Simulation summary

We ran transition-state theory on rev-vdW-DF2//r2SCAN+rVV10 (no better than guessing on published processes) on the initial uptake of (2,4-dimethylpentadienyl)(ethylcyclopentadienyl)ruthenium after the inhibitor butanal (100 Pa; a layer with a one-molecule gap in each cell wherever it stays) on bare Ru(0001) versus methylated amorphous SiO2 (a model of SiOCH), with 2.8 Si-CH3 and 1.4 OH per nm² (P_prec = 10 Pa) (remark: this method missed its lab check on sticking probabilities; first steps on ideal surfaces, not a film's selectivity; one patch of a glass that a learned potential made; the slab may have a lower form; this approach missed its lab check on selectivity; uptake on Ru(0001) may be too high; uptake on SiOCH may be too low) and found that its orders of magnitude by which uptake on Ru(0001) is faster than on SiOCH at 250 °C is 6.8 and its orders of magnitude by which uptake on Ru(0001) is faster than on SiOCH at 350 °C is 5.5.